{"compound": "Ti6FeCo intermetallic", "space_group": "#12", "method": "optPBE-vdW", "remark": "doubtful: it includes the strain energy of another functional's geometry", "ΔE_mix vs. Immm Ti3Fe and Immm Ti3Co [meV per atom]": 2.263}